Relaxed structures from a DFT study of a neutral Sc atom on Al's site in clean AlN(0001)-2×2 with Al adatoms

They can include metastable forms and reference structures, such as a clean host or a free molecule. Learned potentials proposed many of the starting structures, and made any amorphous part.

A slab (Al62B3F9H9N60Sc), relaxed in r2SCAN+rVV10 with the first 45 atoms held:
144
Lattice="10.7519 0 0 -5.3759 9.3114 0 0 0 27.5" pbc="T T F"
F 0.502 0.077 6
F 2.504 1.078 6
F 7.746 1.948 6
F 5.878 3.181 6
F 7.88 4.182 6
F 2.37 5.052 6
F 0.502 6.285 6
F 2.504 7.286 6
F -3.006 8.156 6
B 1.792 0 6.457
B 7.168 3.104 6.457
B 1.792 6.208 6.457
H 7.168 0 6.987
H -0.896 1.552 6.987
H 4.48 1.552 6.987
H 1.792 3.104 6.987
H -0.896 4.656 6.987
H 4.48 4.656 6.987
H -3.584 6.208 6.987
H -0.896 7.76 6.987
H 4.48 7.76 6.987
N 1.792 0 7.997
N 7.168 0 7.997
N -0.896 1.552 7.997
N 4.48 1.552 7.997
N 1.792 3.104 7.997
N 7.168 3.104 7.997
N -0.896 4.656 7.997
N 4.48 4.656 7.997
N -3.584 6.208 7.997
N 1.792 6.208 7.997
N -0.896 7.76 7.997
N 4.48 7.76 7.997
Al 3.584 0 8.585
Al 8.96 0 8.585
Al 0.896 1.552 8.585
Al 6.272 1.552 8.585
Al -1.792 3.104 8.585
Al 3.584 3.104 8.585
Al 0.896 4.656 8.585
Al 6.272 4.656 8.585
Al -1.792 6.208 8.585
Al 3.584 6.208 8.585
Al -4.48 7.76 8.585
Al 0.896 7.76 8.585
N 6.269 1.545 10.474
N 0.892 1.558 10.495
N -1.79 3.111 10.466
N 3.593 3.106 10.46
N 0.889 4.658 10.466
N 6.268 4.662 10.467
N -1.792 6.208 10.468
N 3.591 6.207 10.474
N 6.265 7.743 10.466
N 0.892 7.766 10.467
N -1.775 9.31 10.466
N 3.578 9.304 10.46
Al 4.481 1.55 11.097
Al 9.832 1.553 11.082
Al 1.802 3.125 11.082
Al 7.162 3.107 11.078
Al -0.895 4.654 11.097
Al 4.487 4.661 11.097
Al 1.792 6.215 11.078
Al 7.167 6.2 11.097
Al -0.889 7.757 11.097
Al 4.481 7.758 11.097
Al -3.572 9.29 11.062
Al 1.784 9.308 11.097
N 9.727 1.55 12.94
N 1.858 3.215 12.94
N -3.519 9.2 12.929
N 4.472 1.553 12.982
N 7.14 3.113 12.968
N -0.893 4.65 12.982
N 4.501 4.674 12.978
N 1.798 6.236 12.968
N 7.175 6.179 12.978
N -0.875 7.739 12.978
N 4.483 7.767 12.982
N 1.765 9.302 12.978
Sc 0.897 1.549 13.645
Al 6.269 1.553 13.589
Al 3.611 3.133 13.592
Al 8.919 3.112 13.587
Al 0.909 4.695 13.587
Al 6.273 4.654 13.613
Al -1.79 6.204 13.595
Al 3.584 6.211 13.589
Al 6.285 7.723 13.587
Al 0.897 7.758 13.613
Al -1.767 9.281 13.587
Al 3.545 9.303 13.592
N 8.953 0.007 15.472
N 6.277 1.553 15.469
N 3.581 3.113 15.472
N 8.953 3.097 15.469
N 0.905 4.659 15.469
N 6.272 4.655 15.513
N -1.795 6.212 15.472
N 3.581 6.203 15.469
N -4.47 7.758 15.469
N 0.896 7.759 15.513
N -1.796 9.303 15.469
N 0.896 1.552 15.743
Al 7.17 0.012 16.112
Al 4.479 1.552 16.079
Al 7.17 3.092 16.112
Al -0.895 4.654 16.079
Al 4.468 4.66 16.112
Al -3.575 6.216 16.111
Al 1.801 6.199 16.112
Al -0.908 7.756 16.111
Al 4.481 7.761 16.079
Al 9.793 1.553 16.161
Al 1.823 3.159 16.161
Al -3.553 9.257 16.162
N 4.477 1.552 17.91
N -0.894 4.653 17.91
N 4.482 7.762 17.91
N 7.175 0.009 18.009
N 7.175 3.095 18.01
N 4.469 4.654 18.009
N -3.58 6.218 18.009
N 1.796 6.197 18.01
N -0.907 7.762 18.009
N 9.808 1.552 18.057
N 1.816 3.145 18.057
N -3.56 9.27 18.057
Al 0.896 1.552 18.3
Al 6.272 4.656 18.474
Al 0.896 7.76 18.475
Al 3.617 0.025 18.707
Al 6.248 1.552 18.677
Al -1.787 3.144 18.707
Al 3.617 3.079 18.706
Al 0.858 4.672 18.707
Al -1.78 6.187 18.676
Al 3.596 6.229 18.677
Al 6.234 7.744 18.707
Al 3.589 9.271 18.706
Al 4.524 1.552 20.511
Al -0.918 4.694 20.511
Al 4.458 7.722 20.511
